Calculated properties

ωB97X-D3(BJ) gives gaseous SiCl3OC(CH3)(O) an electric dipole moment of 2.56 D.